DFT results

A free-standing 2D crystal of Ni3GaTe2 (parallel-stacked bilayer, Te on top of Te) was studied in r2SCAN+D3(BJ), where its lattice constant a equals 3.932 Å, its mean distance to the nearest neighbour equals 2.443 Å, its height between the outermost atoms equals 13.69 Å and its spacing of the two layers' centres equals 8.694 Å.

monoclinic HfTiTe3 (P2_1/m) was studied in DFT (PBEsol), where its lattice constant a equals 6.967 Å, its lattice constant b equals 3.803 Å, its lattice constant c equals 9.765 Å, its density equals 8.071 g/cm³, its mean distance to the nearest neighbour equals 2.761 Å and its β of the conventional cell equals 104.3 °.

LuTi2Ir2 (I4/mmm) was studied in DFT (PBEsol), where its lattice constant a equals 4.164 Å, its lattice constant c equals 10.65 Å, its density equals 11.78 g/cm³, its mean distance to the nearest neighbour equals 2.648 Å and its mean distance from Lu to its 16 nearest neighbours equals 3.291 Å.

orthorhombic MnRh5 (Cmmm) was studied in DFT (PBEsol), where its lattice constant a equals 3.768 Å, its lattice constant b equals 11.28 Å, its lattice constant c equals 3.770 Å, its density equals 11.81 g/cm³, its mean distance to the nearest neighbour equals 2.644 Å and its mean distance from Rh to its 12 nearest neighbours equals 2.665 Å.